First-principles data

HSE06 run on zinc blende boron nitride, O_N, charge 0, spin 1/2, about Td symmetry, nucleus: B with 4 N at 1.56 to 1.58 Å, 2.49 Å from the atom with the most spin, mean of 12 alike (remark: this charge is never the stable one; may not be the lowest state of this charge; not fully relaxed; the cell is far too small for this state; in a test radical the isotropic part was over 25% off the all-electron value) finished: smallest-magnitude ¹¹B A-tensor principal component = -0.01 MHz, ¹¹B principal hyperfine component A_2 (intermediate in magnitude) = 0.14 MHz, largest-magnitude principal value of A(¹¹B) = 1.08 MHz, core-polarization correction to the ¹¹B Fermi-contact hyperfine coupling = -0.35 MHz